Calculated properties

crystal, space group, method, calculated excess of the smallest direct bandgap over the fundamental bandgap at the DD-RSH-CAM level [eV]
GaSi3P, Pmn21, DD-RSH-CAM with spin-orbit coupling, 0.08
lithium zinc arsenide (LiZnAs), P4/nmm, DD-RSH-CAM with spin-orbit coupling, 0.27
InSbO3, R3m, DD-RSH-CAM with spin-orbit coupling, 0.55